Simulation summary

The O_C-O_C complex in cubic carbon [Fd-3m, cubic] (charge -1, spin 1/2, about Cs symmetry, nucleus: O with 2 C at 1.37 Å, part of the defect, 2.61 Å from the atom with the most spin) was studied in HSE06, where its principal ¹⁷O hyperfine value (smallest in size) equals -2.45 MHz, its principal ¹⁷O hyperfine value (middle in size) equals 10.9 MHz, its principal ¹⁷O hyperfine value (largest in size) equals 11.9 MHz and its core-polarization part of the isotropic ¹⁷O hyperfine coupling equals 4.10 MHz.
The Li_Ga-F_O complex in monoclinic gallium oxide (charge +2, spin 3/2, on the Ga site with 4 O at a mean 1.84 Å and the O site with 4 Ga at a mean 2.01 Å, about Cs symmetry, nucleus: Ga with 6 O at 1.93 to 2.06 Å, 4.4 Å from the atom with the most spin, mean of 2 alike) was studied in PBEsol on HSE06 geometries (remark: the ground state is unsure; the isotropic part lacks core polarization), where its isotropic ⁶⁹Ga hyperfine coupling a equals -19.2 MHz and its axial ⁶⁹Ga hyperfine coupling b (A∥ = a + 2b) equals -0.20 MHz.
the reaction of WH(O)Cl3 with H2 to form WH2(O)Cl2 and HCl in the gas phase was studied in ωB97X-D3(BJ) (ωB97X-V for some structures), where its activation entropy at 298 K and 1 bar (from separated reactants, singlet path) equals -118.0 J/(mol K) and its zero-point contribution to the activation enthalpy (from separated reactants, singlet path) equals 11.9 kJ/mol.
Within GGA-PBEsol, a freestanding (111) thin film (t = 0.2 nm) of cubic nickel [Fm-3m, cubic] (1-atomic-layer slab) (remark: this method missed its lab check on elements' work functions) is found to have a work function of 5.53 eV.
Within r2SCAN+rVV10, the reaction O-H* + Ta(NMe2)5 → O-Ta(NMe2)4* + HNMe2 (first ligand exchange) on a-InGaZnO4 with 6.9 OH/nm² (1.16 nm² surface cell) (remark: one patch of a glass that a learned potential made; other bonds change too) is found to have a zero-point correction to the reaction energy (from the separated reactants to the separated products) of 0.03 eV.
Within spin-polarized r2SCAN+rVV10 on geometries relaxed without spin, (001)-oriented polar orthorhombic Hf0.5Zr0.5O2 (space group Pca2_1) between short-circuited tantalum-terminated TaN(111) electrodes (d = 10 cation planes, ordered cation sublattice, B1-phase TaN strained to be commensurate with the film, one domain, abrupt junctions, P referred to the cubic fluorite parent phase) (remark: the same calculation in r2SCAN+rVV10 missed its lab check; an electrode reconstructed; includes any change in the interface's bonding) is found to have a change in the electron barrier on polarization switching (pointing away from the electrode minus toward it) of -0.77 eV.
Within HISS, interstitial N near the interface of SiO2 on Si3N4 (1.1 Å into the amorphous SiO2 from interface 2, bonded to 1 N + 1 Si at charge +1, bonded to 3 Si at charge -3, Fermi level at the VBM of amorphous Si3N4, against N2 molecules) (remark: one site in one model; not checked against measurements) is found to have a formation energy (charge 0) of 3.57 eV and a formation energy (charge -1) of 4.52 eV.
Within PBEsol at r2SCAN's lattice, the V_Si-N_C complex in 3C-silicon carbide [F-43m, cubic] (3C polytype, charge -1, C3v symmetry, atom: the defect's N, with 3 Si as neighbours) is found to have a single-atom (Einstein) wavenumber (stiffest axis, with all other atoms held) of 734 cm-1.
Within HSE06 on r2SCAN geometries, an O atom (of a hydroxyl; neighbours Ga at 2.01 Å (which has 5 O), Ga at 2.11 Å (5 O), Zn at 2.19 Å (4 O); H at 0.967 Å; 0.97 Å from the defect) at interstitial H (charge -1; as a hydroxyl; nearest metals Ga at 2.5 Å, Zn at 2.6 Å, Ga at 2.7 Å, Zn at 2.8 Å and Ga at 3.0 Å) in amorphous gallium-zinc oxide (5:1 Ga:Zn) (remark: such values missed their lab check; a learned potential made the glass; metals trap two of the electrons) is found to have a quadrupole coupling C_Q of ¹⁷O of -6.41 MHz and a field-gradient asymmetry η of 0.28.
A surface O atom (bonded to 2 Zr, and to Zr of the adsorbate; 0.1 Å above the adsorbate-free surface's top heavy atom) beside intact adsorbed Zr(NEtMe)4 on clean monoclinic ZrO2(-111) surface (surface concentration Γ = 0.75 nm⁻²) was studied in r2SCAN+rVV10, where its shortest bond length O-Zr equals 2.08 Å, its longest bond length O-Zr equals 2.18 Å and its bond length O-Zr (to the adsorbate) equals 2.16 Å.
Within LAK on r2SCAN geometries, a Zn atom (bonded to 4 O; 3.16 Å from the defect) at an O vacancy (charge +2; the missing O was bonded to 3 In and 1 Zn; nearest metals In at 2.0 Å, Zn at 2.4 Å, In at 2.5 Å, In at 2.6 Å and Zn at 3.2 Å) in amorphous In-Zn oxide (In:Zn = 2:1) (remark: such values missed their lab check; a learned potential made the glass) is found to have a quadrupole coupling C_Q of ⁶⁷Zn of 20.8 MHz.
S randomly substituted for Ru in hexagonal ruthenium [P6_3/mmc, hexagonal] (concentration of 3.1 per 100 host sites, no thermal vibrations, isotropic average) was studied in LDA + Kubo-Greenwood on PBEsol geometries, where its residual resistivity equals 27.0 μΩ cm and its residual resistivity per defect concentration equals 8.6 μΩ cm per % of sites.
the silylation channel of the gas-phase Mo(CH2CHCH2)4 + Si2H6 reaction leading to Mo(CH2CHCH2)3(SiH3) + SiH3CH2CHCH2 was studied in r2SCAN-D4//ωB97X-D3(BJ) (remark: not checked against measurements), where its reaction enthalpy at 298 K equals 11.9 kJ/mol.
SiH2Cl2 on an initially clean TiO2(001) surface, anatase polymorph (coverage 0.78 per nm², reacted: split into SiH2Cl (on O and Ti) and Cl (on Ti), 1 Si-Cl bond opened) was studied in ωB97M-V//r2SCAN+rVV10 (remark: not checked against measurements; the real surface's reconstruction is left out; the surface is metastable, as it has a lower form; other products may be lower), where its reactive adsorption energy from the gas (negative if exothermic) equals -2.68 eV.
Within r²SCAN, the P21/c monoclinic phase of HfO2 with Y dopants at 12.5% of cation sites and charge-neutralizing O vacancies at 3.12% of sites (film constrained in plane to the (001) net of the polar phase, biaxially strained by -2%, own lowest-energy orientation, alloy modeled by one Hf28Y4O62 SQS) (remark: not checked against measurements) is found to have a mean static permittivity (at fixed strain) of 16.7, a static permittivity normal to the film (at fixed strain, with its long axis along the film's normal and its twofold axis in the film's plane) of 15.1, a mean optical permittivity of 4.45, a lowest principal static permittivity (at fixed strain) of 14.7, a middle principal static permittivity (at fixed strain) of 17.3 and a highest principal static permittivity (at fixed strain) of 18.2.
The Al_La-Al_La complex in hexagonal lanthanum oxide [P-3m1, trigonal] (charge +1, spin 1/2, about C1 symmetry, nucleus: Al with 4 O at 1.77 to 1.85 Å and 1 Al at 2.65 Å, part of the defect, 3.35 Å from the atom with the most spin) was studied in PBEsol on HSE06 geometries, where its quadrupole coupling eQVzz/h of ²⁷Al equals 11.3 MHz and its net spin on the atom (in its Voronoi cell) equals -0.002 electrons.
Within HSE06-D3(BJ)//r2SCAN+rVV10, the reaction AsH2C(CH3)3(g) → AsHC(CH3)3* + H* (dissociative adsorption; AsHC(CH3)3 goes to the Ga atom and H to the As atom) at two bonded surface atoms (bare Ga and bare As) on unpassivated clean GaAs(110) surface (1.35 nm² surface cell) (remark: not checked against measurements) is found to have an adsorption energy before reaction (negative if bound) of -1.26 eV and a reaction energy (from the separated reactants to the product) of -1.06 eV.
A Zn atom (bonded to 4 O; to 5 O without the defect; 3.36 Å from the defect) at an O vacancy (charge +2; the missing O was bonded to 2 In and 1 Zn; nearest metals In at 2.1 Å, Zn at 2.2 Å, In at 2.3 Å, Zn at 2.6 Å and Zn at 3.2 Å) in amorphous In-Zn oxide (In:Zn = 1:2) was studied in r²SCAN (remark: such values missed their lab check; a learned potential made the glass; the sign means little, as η is near 1), where its quadrupole coupling C_Q of ⁶⁷Zn equals 16.4 MHz and its field-gradient asymmetry η equals 0.95.
Within HSE06//r2SCAN+rVV10, an individual niobium atom on otherwise adsorbate-free silicon (100) with rows of buckled dimers forming a p(2×2) structure (remark: the same calculation in r2SCAN+rVV10 missed its lab check on barriers; assumes that the spin changes freely along the path) is found to have a hopping diffusion barrier in the easiest direction of 1.562 eV.
The reaction O-H* + Ge2H6 → O-GeH3* + GeH4 (first ligand exchange; GeH3 = germyl) on (101)-oriented alpha-cristobalite SiO2 with a silanol number of 4.9 OH/nm2 (all single silanols) (1.63 nm² supercell) was studied in transition-state theory on rev-vdW-DF2//r2SCAN+rVV10 (remark: r2SCAN+rVV10 missed its lab check on barriers), where its log10 of the rate constant of crossing the barrier in s⁻¹ (from the adsorbed state, 300 °C) equals -4.3 and its log10 of the rate constant of crossing the barrier in s⁻¹ (from the adsorbed state, 400 °C) equals -2.0.
An O atom (bonded to 2 In and 1 Ga; 3.48 Å from the defect) at an O vacancy holding one H (charge +1; as H on metal; the missing O was bonded to 4 In; nearest metals In at 2.0 Å, In at 2.2 Å, In at 2.4 Å, In at 2.6 Å and In at 3.3 Å) in amorphous indium-gallium oxide (3:1 In:Ga) was studied in r²SCAN (remark: such values missed their lab check; a learned potential made the glass), where its quadrupole coupling C_Q of ¹⁷O equals 5.43 MHz and its field-gradient asymmetry η equals 0.65.
an extra Rh atom in amorphous CaMgSi2O6 (charge -1, Fermi level at mid-gap, mean over cells' lowest sites) was studied in HSE06 on r2SCAN geometries (remark: not checked against measurements; a learned potential made the glass), where its solution energy (against a free Rh atom) equals -0.99 eV.
Within ωB97X-D3(BJ), the transition state of the gas-phase protolysis SiH3OCH3 + H2 → SiH4 + CH3OH (singlet path) is found to have a H-O distance (forming bond) of 1.11 Å and a H-O Mayer bond order (forming bond) of 0.54.
Pt on Al's site in wurtzite AlN [P63mc] (charge -2, spin 1/2, about C1 symmetry, nucleus: Al with 4 N at 1.82 to 1.90 Å, 3.02 Å from the atom with the most spin) was studied in DD-PBE0 on HSE06 geometries (remark: the isotropic part lacks core polarization), where its isotropic ²⁷Al hyperfine coupling a equals 12.8 MHz and its axial ²⁷Al hyperfine coupling b (A∥ = a + 2b) equals 1.49 MHz.